When the Si<sub>Ga</sub>–Mn<sub>Ga</sub> complex in wurtzite GaN (charge 0, spin 5/2, about Cs symmetry, nucleus: Mn with 4 N at 2.07 to 2.13 Å, part of the defect and with the most spin) is calculated with r²SCAN on HSE06 geometries (remark: not checked against measurements), the quadrupole coupling eQVzz/h of ⁵⁵Mn is 18.5 MHz.